DFT results

rev-vdW-DF2 gives PbNCSCl (space group P21/m) a theoretical E_g of 2.8 eV.
rev-vdW-DF2 gives SiC (space group R-3m) a theoretical E_g of 0.6 eV. When SiC (phase not stated) is measured, the band gap is 2.86 eV (298 K, one of two polymorphs).